compound & system & functional & remark & result \\
\hline
unsupported (101) nanosheet comprising 8 cationic layers of orthorhombic Pca21-HfO$_{2}$ & 1 adsorbed H$_{2}$O per face in a 36 Å² cell, negative face given 1 H⁺ taken from the positive face, polar direction c & r2SCAN+rVV10 & not checked against measurements; sensitive to the arrangement of H; the k-mesh can miss a band edge & surface ionization energy at the positive end of the polarization 6.32 eV; ionization potential (IP) of the negative polar face 6.58 eV; electron affinity of the positive polar surface 1.68 eV; E$_{ea}$ (negatively polarised face) 1.94 eV; theoretical VBM–CBM gap (counting any surface states) 4.65 eV \\
a free-standing (100) film of 6 cation layers cut from polar orthorhombic (Pca21) Hf0.5Zr0.5O2 & polar axis c, Hf and Zr in alternate planes, with 2 × (O replaced by 2 F) on each face per 26 Å² cell & HSE06 on r2SCAN+rVV10 geometries & this method missed its lab check; the k-mesh can miss a band edge & ionization energy from the bulk VBM at the positive polar surface 10.21 eV; E$_{vac}$ − E$_{VBM}$(bulk) at the negative polar surface 10.35 eV \\
slab model of the monoclinic Hf$_{0.5}$Zr$_{0.5}$O$_{2}$ (-111) surface (P21/c, free-standing, 6 cation layers) & Hf and Zr in alternate planes, bare, doped with 1 Si for Hf per 44 Å² cell, dopants in the outermost cation layer & one-shot HSE06 on r2SCAN+rVV10 orbitals and geometries & not checked against measurements; the k-mesh can miss a band edge & vacuum level on the side nearer the dopants minus the valence band edge energy 8.29 eV; far-side ionization potential (IP) 7.58 eV; depth of the conduction band minimum below the vacuum level of the face near the dopants 3.12 eV; electron affinity of the far surface 2.41 eV; theoretical VBM–CBM gap (counting any surface states) 5.17 eV \\
a free-standing (101) film of 8 cation layers cut from polar orthorhombic (Pca21) ZrO2 & polar axis c, with 1 × (Cl⁻ added on the positive face and H⁺ added on the negative face) per 37 Å² cell & one-shot HSE06 on r2SCAN+rVV10 orbitals and geometries & not checked against measurements; sensitive to the arrangement of H; the k-mesh can miss a band edge & surface ionization energy at the positive end of the polarization 7.95 eV; ionization potential (IP) of the negative polar face 6.80 eV; electron affinity of the positive polar surface 2.74 eV; E$_{ea}$ (negatively polarised face) 1.60 eV; theoretical VBM–CBM gap (counting any surface states) 5.21 eV \\